Calculated properties

Interstitial Hf at the 90° Shockley partial in Si [Fd-3m] (Burgers vector 1/6⟨112⟩, line along ⟨110⟩, glide plane (111), core structure: glide set, with the double-period reconstruction, one defect per 15.4 Å of line) was studied in r²SCAN (remark: an electronic state is unsure), where its nearest-neighbour distance of Hf in the bulk, charge state +1 equals 2.51 Å, its net charge on the hafnium atom from Löwdin population analysis, for the bulk defect with total charge +1 equals 0.06 e and its m_Hirshfeld(Hf) in the bulk, q = +1 equals 0.80 μ_B.